With r²SCAN, we obtain for L21 Co2VAl a ρ of 6.95 g cm⁻³, a formation energy ΔE_cp relative to the most competing phases of -81 meV per atom, an E_coh per atom of 4.87 eV per atom and an electronic DOS g(E_F) of 0.28 per eV per atom.

With r²SCAN, we obtain for LuZrSb (I4/mmm, #139) a ρ of 8.81 g cm⁻³, a formation energy ΔE_cp relative to the most competing phases of 12 meV per atom, an E_coh per atom of 5.03 eV per atom and an electronic DOS g(E_F) of 0.89 per eV per atom.

When CaSiO3 (C2/c) is measured, the density is 2.91 g/cm³ (pseudowollastonite). With r2SCAN+rVV10, we obtain for two-layer pseudowollastonite (CaSiO3) a ρ of 2.96 g cm⁻³, a formation energy ΔE_cp relative to the most competing phases of 16 meV per atom and an E_coh per atom of 6.42 eV per atom.

Calculations on Ba3Mo2O7 (I4/mmm) with r²SCAN yield a ρ of 6.68 g cm⁻³, a formation energy ΔE_cp relative to the most competing phases of -5 meV per atom and an E_coh per atom of 5.79 eV per atom.

Measurements on ZnMoO4 (P-1) find a density of 4.34 g/cm³. With r2SCAN+rVV10, we obtain for ZnMoO4 (P2/c, #13) a ρ of 5.78 g cm⁻³, a formation energy ΔE_cp relative to the most competing phases of -62 meV per atom and an E_coh per atom of 5.19 eV per atom.

Calculations on Lu2V2O7 (P-1) with r2SCAN+U yield a ρ of 6.10 g cm⁻³ and a formation energy ΔE_cp relative to the most competing phases of 58 meV per atom.

With r²SCAN, we obtain for Hf6NiBi2 (P-62m, #189) a ρ of 13.39 g cm⁻³, a formation energy ΔE_cp relative to the most competing phases of -56 meV per atom, an E_coh per atom of 5.57 eV per atom and an electronic DOS g(E_F) of 0.56 per eV per atom.

With r²SCAN, we obtain for Ba2Au17 (R-3m, #166) a ρ of 15.52 g cm⁻³, a formation energy ΔE_cp relative to the most competing phases of -2 meV per atom, an E_coh per atom of 3.59 eV per atom and an electronic DOS g(E_F) of 0.18 per eV per atom.

Calculations on TiTaN (P3m1) with r²SCAN yield a ρ of 10.52 g cm⁻³, a formation energy ΔE_cp relative to the most competing phases of 42 meV per atom, an E_coh per atom of 7.08 eV per atom and an electronic DOS g(E_F) of 0.26 per eV per atom.

Calculations on CuMg14HgO16 (Pmmm, #47) with r2SCAN+U yield a ρ of 4.59 g cm⁻³ and a formation energy ΔE_cp relative to the most competing phases of 66 meV per atom.

In the lab, MnAs (P63/mmc) shows a density of 6.18 g/cm³. With r²SCAN, we obtain for α-MnAs a ρ of 6.21 g cm⁻³, a formation energy ΔE_cp relative to the most competing phases of -66 meV per atom, an E_coh per atom of 3.50 eV per atom and an electronic DOS g(E_F) of 0.40 per eV per atom.

Calculations on SrV2O5 (Pmmn) with r2SCAN+U yield a ρ of 4.19 g cm⁻³ and a formation energy ΔE_cp relative to the most competing phases of -1 meV per atom.

Calculations on GaSiTe (R-3m) with r2SCAN+rVV10 yield a ρ of 4.69 g cm⁻³, a formation energy ΔE_cp relative to the most competing phases of 25 meV per atom and an E_coh per atom of 3.70 eV per atom.

With r²SCAN, we obtain for KZn4SbO7 (P6_3mc, #186) a ρ of 5.47 g cm⁻³, a formation energy ΔE_cp relative to the most competing phases of -7 meV per atom and an E_coh per atom of 3.94 eV per atom.

As measured, Cd2P2Se6 (R-3) has a density of 5.12 g/cm³ (rhombohedral, experimental). Calculations on Cd2P2Se6 (R-3, #148) with r2SCAN+rVV10 yield a ρ of 5.09 g cm⁻³, a formation energy ΔE_cp relative to the most competing phases of -88 meV per atom and an E_coh per atom of 3.01 eV per atom.

With r²SCAN, we obtain for Ni14AlSn (P4/mmm, #123) a ρ of 8.97 g cm⁻³, a formation energy ΔE_cp relative to the most competing phases of 44 meV per atom, an E_coh per atom of 4.60 eV per atom and an electronic DOS g(E_F) of 1.08 per eV per atom.